First-principles data

Q: What does r2SCAN give for SrVO3F in P21/m?
A: The net magnetic moment is 0.00 μB per atom.

Q: What does r2SCAN+rVV10 give for VSeS in P63mc (remark: the magnetic order is undecided)?
A: The net magnetic moment is 0.00 μB per atom.

Q: What does r2SCAN give for Be4NiO5 in R3m (remark: the magnetic order is undecided)?
A: The net magnetic moment is 0.20 μB per atom.

Q: What does r2SCAN give for CaAu in Cmcm?
A: The net magnetic moment is 0.00 μB per atom.

Q: What does r2SCAN give for AlMo3N5 in C2/m?
A: The net magnetic moment is 0.00 μB per atom.

Q: What does r2SCAN+rVV10 give for BaWC2 in I4/mmm?
A: The net magnetic moment is 0.00 μB per atom.

Q: What does r2SCAN+U give for LiCaCu3Os3O12 in R-3 (remark: the magnetic order is undecided)?
A: The net magnetic moment is 0.20 μB per atom.

Q: What does r2SCAN give for MgSi2B12 in Cmc21?
A: The net magnetic moment is 0.00 μB per atom.

Task: estimate the PBEsol result for NaMgTiTaO6 in P21.
Answer: net magnetic moment 0.00 μB per atom

Q: What does r2SCAN0 give for CsPO3 in P212121?
A: The net magnetic moment is 0.00 μB per atom.

Task: estimate the r2SCAN result for SrCuZnF7 in C2/c.
Answer: net magnetic moment 0.00 μB per atom

Task: estimate the r2SCAN+rVV10 result for Co3Ag3Sb4 in I-43d.
Answer: net magnetic moment 0.27 μB per atom